Computed values

compound  space group  case  method  remark  result
trigonal HfWCN  P3m1, No. 156  substitutional sulfur on the nitrogen site (SN), 11.1% S  DFT-PBEsol  -  density of states within about 0.4 eV of the Fermi level 0.358 states/eV per atom
Ge3Si2C  P3m1  neutral C vacancy, 24-atom cell  GFN1-xTB (tight binding)  -  density of states within about 0.4 eV of the Fermi level 0.254 states/eV per atom
tetragonal MgPd₅P  P4/mmm, No. 123  substitutional cadmium on the magnesium site (CdMg), 1 in 4  DFT (LDA)  -  density of states within about 0.4 eV of the Fermi level 0.334 states/eV per atom
cubic Li₂Sr  Fd3̄m, No. 227  substitutional sodium on the strontium site (NaSr), 1 in 16  DFT (r2SCAN)  -  density of states within about 0.4 eV of the Fermi level 0.712 states/eV per atom
lautite (CuAsS)  -  -  revTPSS  -  density of states within about 0.4 eV of the Fermi level 0.100 states/eV per atom
cubic MoNiSi  F4̄3m, No. 216  -  DFT-PBE  -  density of states within about 0.4 eV of the Fermi level 0.988 states/eV per atom; spin polarisation near the Fermi level 19.09 %; largest spin moment on one atom 1.123 μB
L11 PtCu  R3̄m, No. 166  -  DFT-PBE  -  density of states within about 0.4 eV of the Fermi level 0.530 states/eV per atom
tetragonal TiNbCuAl₅  P4/mmm, No. 123  -  DFT (LDA)  -  density of states within about 0.4 eV of the Fermi level 0.708 states/eV per atom
monoclinic Zr₅Al₂C₃  C2/m, No. 12  substitutional boron on the carbon site (BC) (site 1 of 2), 1 in 9  DFT (r2SCAN)  -  density of states within about 0.4 eV of the Fermi level 0.323 states/eV per atom
monoclinic CoIrNi₂Si₄  P2₁/m, No. 11  -  DFT (r2SCAN)  -  density of states within about 0.4 eV of the Fermi level 0.309 states/eV per atom
NbWSSe3  Pmm2  neutral W-on-Nb antisite (next to 6 Se), 24-atom cell  r²SCAN+rVV10  -  density of states within about 0.4 eV of the Fermi level 0.335 states/eV per atom
Zr4CN3  Pm-3m  -  DFT-PBE  -  density of states within about 0.4 eV of the Fermi level 0.294 states/eV per atom; energy of mixing from ZrN and ZrC in the Fm-3m structure -35.42 meV/atom
orthorhombic Fe₃PdPt₃Ni₅  Pmmm, No. 47  -  DFT-PBE  -  density of states within about 0.4 eV of the Fermi level 0.948 states/eV per atom; spin polarisation near the Fermi level -51.04 %; largest spin moment on one atom 3.055 μB
hexagonal close-packed Y  -  -  SCAN  -  density of states within about 0.4 eV of the Fermi level 1.579 states/eV per atom
cubic V₃Al  Pm3̄n, No. 223  neutral aluminum vacancy defect (Va_{Al}), 32-atom cell  DFT-PBE  doubtful  density of states within about 0.4 eV of the Fermi level 1.561 states/eV per atom
hexagonal NbMoS₂Se₂  P6̄m2, No. 187  substitutional vanadium on the molybdenum site, 1 in 4  GFN1-xTB (tight binding)  doubtful: it relaxed to a cell whose proportions differ from the given one's by over 8%  density of states within about 0.4 eV of the Fermi level 0.817 states/eV per atom